First-principles data

| compound | symmetry | system | method | mean atomic volume [Å^3/atom] |
|---|---|---|---|---|
| Co₃Ni₂PtW₂ | No. 25 | +1.5% uniaxial deformation along [001] | DFT-PBEsol | 12.1 |